Simulation summary

monoclinic HfO2 (P21/c), Te on O's site, charge -1, spin 1/2, on the O site with 3 Hf at a mean 2.08 Å, about C1 symmetry, nucleus: Hf with 7 O at 2.04 to 2.28 Å, 3.03 Å from the atom with the most spin by DFT-HSE06 (remark: hardly checked against measurements for such a metal; the orbital term is left out, and may be large; the isotropic part lacks core polarization) => principal ¹⁷⁷Hf hyperfine value (smallest in size) -9.62 MHz, principal ¹⁷⁷Hf hyperfine value (middle in size) -24.2 MHz, principal ¹⁷⁷Hf hyperfine value (largest in size) -30.9 MHz